Calculated properties

Q: What does HSE give for Mn on Ga's site next to interstitial H in wurtzite GaN [P63mc] (charge 0, spin 5/2, about C3v symmetry, nucleus: Ga with 4 N at 1.90 to 1.96 Å, 3.28 Å from the atom with the most spin, mean of 6 alike)?
A: The quadrupole coupling eQVzz/h of ⁶⁹Ga is -10.1 MHz, the field-gradient asymmetry η is 0.50, the net spin on the atom (in its Voronoi cell) is 0.010 electrons, the net s spin on the atom (in its PAW sphere) is 0.004 electrons, the net p spin on the atom (in its PAW sphere) is 0.004 electrons and the net d spin on the atom (in its PAW sphere) is 0.003 electrons.

Q: What does DD-PBE0 on HSE06 geometries give for the (Hf_Ga + V_Ga) complex in monoclinic gallium oxide (charge 0, spin 1, on the Ga site with 4 O at a mean 1.84 Å and the Ga site with 4 O at a mean 1.84 Å, about C2h symmetry, nucleus: Ga with 6 O at 1.92 to 2.08 Å, 1.98 Å from the atom with the most spin, mean of 4 alike)?
A: The quadrupole coupling eQVzz/h of ⁶⁹Ga is 12.7 MHz and the net spin on the atom (in its Voronoi cell) is -0.006 electrons.